Computed values

r²SCAN+rVV10 predicts that orthorhombic PbHgO2 (space group Pmma, orthorhombic) (at the lattice parameters of PbCdO2) has a density of states within about 0.2 eV of the Fermi level of 0.176 states/eV per atom. r²SCAN+D3(BJ) predicts that BiI (space group Pm-3m) (remark: doubtful) has a density of states within about 0.2 eV of the Fermi level of 0.760 states/eV per atom.